Computed values

- BaMgO2 [Cmcm, no. 63], potassium on the barium site: r²SCAN with HSE06 band edges (remark: further charges may be stable) ZPL of the conduction-band-to-defect transition (initial charge state 0) 3.87 eV, Franck–Condon shift for electron capture at charge 0 0.81 eV, average phonon energy for electron capture in charge state 0 48 meV, lower-bound Huang-Rhys factor for capture of an electron by the defect with charge 0 16.8, configuration-coordinate crossing-point barrier for electron capture by the 0 charge state 2.89 eV, PL band maximum ħω_max for radiative capture of a CBM electron in charge state 0 3.06 eV
- spinel Y2MgS4, nickel on the magnesium site: r²SCAN with HSE06 band edges number of singly occupied orbitals in the +1 charge state 3, number of singly occupied orbitals in the 0 charge state 2, number of singly occupied orbitals in the -1 charge state 1
- alpha-quartz SiO2 [P3221, no. 154], defect pair of zirconium on the silicon site and zirconium on the silicon site: HSE06 hybrid DFT binding energy E_b for (Zr_Si–Zr_Si) (q = +1) from Zr_Si (q = 0) + Zr_Si (q = 0) + h⁺ (energy released on pairing) 0.48 eV, binding energy E_b for (Zr_Si–Zr_Si) (q = 0) from Zr_Si (q = 0) + Zr_Si (q = 0) (energy released on pairing) -0.24 eV, binding energy E_b for (Zr_Si–Zr_Si) (q = -1) from Zr_Si (q = -1) + Zr_Si (q = 0) (energy released on pairing) 0.29 eV
- BaRuO4 [P21/c, no. 14], (010) surface, top layer a half layer of O, then O, BaRuO, O, O, BaRuO, O, 2 O and O, from the bulk band edges: r2SCAN meta-GGA conduction band minimum below the vacuum level 4.02 eV
- α-quartz GeO2 [P3121], Al on Ge's site next to Y on Ge's site: PBE0 (remark: Al_Ge–Y_Ge can rearrange into a lower defect) (-/0) thermodynamic transition level above the valence band edge 3.20 eV, (2-/-) thermodynamic transition level above the valence band edge 3.44 eV
- Sr2CrMoO6 [C2/m], (111) surface, ending in 2 O over O: r²SCAN+U local moment on the chromium atoms nearest the surface 2.15 μB, local moment on the molybdenum atoms nearest the surface 0.42 μB
- MgCd4Te5 [I-4m2], Mg vacancy: r²SCAN+rVV10 with HSE06 band edges (remark: further charges may be stable) (0/2+) thermodynamic transition level above the valence band edge 0.19 eV, (0/2+) thermodynamic transition level below the conduction band edge 1.67 eV, (2-/-) thermodynamic transition level above the valence band edge 0.74 eV, (2-/-) thermodynamic transition level below the conduction band edge 1.12 eV
- Ti3CO2 [Fddd, no. 70], (010) surface, top layer Ti, then TiCO2: r2SCAN meta-GGA Ti surface-atom displacement along the outward normal, referenced to the slab center -0.24 angstrom
- SrCa3Mg8 [R3m], (0001) surface, ending in half a plane of Sr over 3 Mg: r2SCAN meta-GGA work function 2.51 eV
- Pr2O3 [Ia-3], neutral O vacancy, O-rich: r2SCAN meta-GGA formation enthalpy 6.54 eV
- Sr2CaWO6 [I4/m, no. 87], oxygen-site vacancy, site 4e at 0 0 0.27: r²SCAN with HSE06 band edges (remark: further charges may be stable; The perfect crystal gains by a distortion that a defect or a carrier set off in another calculation, so it is probably unstable at 0 K, and these numbers are for the undistorted form) full width at half maximum of the emission band at room temperature for hole capture at charge +1 0.67 eV
- ordered GeSe0.5S0.5 [Pmc21, no. 26], selenium-on-sulfur antisite, in the growth that favours it most: r²SCAN+rVV10 with HSE06 band edges ΔH_f (E_F = E_VBM + E_g/2) 0.07 eV
- HfO2 [Pca21, no. 29], defect pair of lanthanum on the hafnium site and lanthanum on the hafnium site: PBE0 (remark: the host may rearrange around La_Hf–La_Hf(+1)) (0/+) thermodynamic transition level above the valence band edge 1.07 eV
- Mg2InGa2 [P4/mbm], (110) surface, ending in Ga over Mg2Ga2: r2SCAN meta-GGA work function 4.28 eV
- AlVO3 [P-1, no. 2], (010) surface, top layer O, then Al: r²SCAN+U O surface-atom displacement along the outward normal, referenced to the slab center 0.16 angstrom
- Ca3Ga2N4 [C2/c, no. 15], nitrogen-site vacancy, site 8f at 0.12 0.33 0.02, in the growth that favours it most: r²SCAN with HSE06 band edges (remark: further charges may be stable) ΔH_f (E_F = E_VBM + E_g/2) 1.24 eV